Computed values

CaTiIrAl (space group P-42m, tetragonal) / PBEsol / mean atomic volume 16.6 Å^3/atom
RbNaMgCdBi2 (space group Pmm2, orthorhombic) / HSE06 / formation energy -0.44 eV/atom